Crystal, Symmetry, System, Functional, Remark, Result, experiment
ScHfPtPd, "F-43m, #216", "neutral scandium-on-hafnium antisite, 32-atom supercell", r²SCAN, -, mean radial displacement of the defect's first coordination shell (positive outward) 0.105 Å; greatest distance moved by any host atom 0.120 Å, -
CuZn3Ga, "Cmcm, #63", -, r2SCAN+D3(BJ)-ATM, -, N(E) within ~0.2 eV of E_F 0.195 states/eV per atom, -
Sn3PtS5Se3, "Pm, #6", "nitrogen on the sulfur site (site 1 of 5), on 1 of 10 sublattice sites", r2SCAN+D3(BJ)-ATM, -, total spin magnetic moment of the cell 1 μB; largest local spin magnetic moment μ_spin 0.763 μB, -
LaNdNi4Ge2Sb2, "Imma, #74", -, GGA-PBEsol, -, formation energy from the elements -0.76 eV/atom, -
V12AlSn3, "Fm-3, #202", -, r²SCAN, -, formation energy from the elements -0.13 eV/atom, -
AuGaSe2, Pna21, -, r²SCAN, -, volume per atom 25.2 A^3/atom, -
Fe4ZnGa, "C2/m, #12", "(100)-oriented surface, film thickness 10.5 Å", HISS, doubtful: it includes the strain energy of another functional's geometry, specific surface energy 1.69 J/m^2, -
SrTa2O6, "Pnma, #62", -, GW (G0W0 from r2SCAN), -, calculated largest energy gap near the Fermi level 4.998 eV; calculated E_gap (HOMO-LUMO) 4.998 eV, band gap 4.4 eV (orthorhombic)
Au4Ag5InSn2, P3m1, "neutral Ag-on-In antisite, 48-atom cell", r²SCAN, -, N(E) within ~0.4 eV of E_F 0.304 states/eV per atom, -
Ga3AlAs3Sb, "R3m, #160", -, mBEEF, doubtful: it includes the strain energy of another functional's geometry, formation energy from the elements -0.39 eV/atom, -
CoVO4, Cmcm, "(100) surface, 8.1 Å film", r2SCAN+rVV10, doubtful, largest local spin magnetic moment μ_spin 0.575 μB, -
CaPd2Sb, "Pnma, #62", -, GGA-PBEsol, -, lowest optical-branch frequency at the BZ center (negative for an imaginary mode) -46.97 cm^-1, -